{"formula": "orthorhombic Cr₂IrB₂", "sg": "#58", "xc": "r2SCAN meta-GGA", "shear modulus [GPa]": 143, "Young modulus [GPa]": 352}